O2 adsorbed on Ru(0001) precovered with 5.9 O per nm² (1.02 nm² cell) was studied in r2SCAN+rVV10//rev-vdW-DF2 (remark: the same calculation in rev-vdW-DF2 missed its lab check on clean surfaces), where its adsorption energy E_ads (negative = bound) equals -1.92 eV.

iPrOH adsorbed on bare monoclinic WO3(001) (0.92 intact molecules per nm²) was studied in r2SCAN+rVV10 (remark: distant slab atoms move, so it may depend on the cell's size), where its shortest O(adsorbate)-W(surface) bond length equals 2.24 angstrom, its r_min(H···O), hydrogen bond O–H···O with adsorbate as H donor equals 1.91 angstrom, its largest change in C–O bond distance upon adsorption equals 0.038 angstrom and its largest change in O–H bond distance upon adsorption equals 0.014 angstrom.

gaseous AsH2Ph⁺ (doublet, cation of: phenylarsine) was studied in ωB97X-D3(BJ), where its stockholder (Hirshfeld) charge on As equals 0.46 e, its Hirshfeld net atomic charge of each hydrogen atom bonded only to the central arsenic atom equals 0.07 e, its Hirshfeld charge on the phenyl ligand equals 0.40 e, its Hirshfeld spin density on As equals 0.56, its Hirshfeld atomic spin population of each lone hydrogen atom on the central arsenic equals 0.04 and its Hirshfeld spin population on the phenyl ligand equals 0.35.

the surface reaction CNH₂_ads → NH₂_ads + C_ads at the Si-terminated (111) surface of NiSi₂ was studied in harmonic transition-state theory on r2SCAN+rVV10//rev-vdW-DF2 (remark: the same calculation in rev-vdW-DF2 missed its lab check on barriers), where its log10 of the forward rate coefficient in s⁻¹ at 200 °C equals 3.5, its log10 of the forward rate coefficient in s⁻¹ at 300 °C equals 5.1, its log10 of the forward rate coefficient in s⁻¹ at 400 °C equals 6.3 and its log10 of the reverse rate constant in s⁻¹ at 300 °C, per site at unit coverages equals 3.6.